Computed values

Compound, Case, Method, Remark, "Most-stable-site segregation energy, bulk NiSi same-site reference, negative when bound [eV]"
Ti_Si substitutional defect at the (110) twin boundary of MnP-type NiSi, areal solute density 1.47 atoms/nm², RPBE, not checked against measurements, -0.91